CdS3Zn2 (P3m1), -2.4% biaxial strain in the (0001) plane by PBE -> ε_s 9.5
beryllium sulfate (I-4), at 4 GPa by PBE -> ε_s 4.5
rutile SnO2 (P42/mnm), -1% biaxial strain in the (001) plane by PBE (remark: doubtful) -> ε_s 12.7; vs observed: unstrained SnO2 (cassiterite, P42/mnm): static permittivity = 14 (natural mineral grains)
chalcopyrite N2NaP, -2.4% biaxial strain in the (001) plane, other dimensions held by PBEsol -> ε_s 8.7
H3MgTl (Pm-3m), +2% biaxial strain in the (110) plane by PBE -> ε_s 138.9
Mg2O3Zn (P-6m2), +1.2% uniaxial strain along [1-100] by PBE -> ε_s 10.0
BaCClNS (P21/m), +1.5% uniaxial strain along [010] by PBE -> ε_s 8.2
ordered Ga0.2Al0.8N (R3m) by PBEsol -> ε_s 8.9